Crystal, System, Method, Formed H-As bond length in the final state (FS) [Å]
otherwise clean GaAs(111)A with the 2×2 reconstruction, "reaction C(CH3)3* → H* + CH2C(CH3)2(g) (β-hydride elimination; the group's β H atom goes to a surface As atom that is bonded to its site) at two bonded surface atoms (Ga-C(CH3)3 and bare As), 1.66 nm² slab cell", r2SCAN+rVV10, 1.51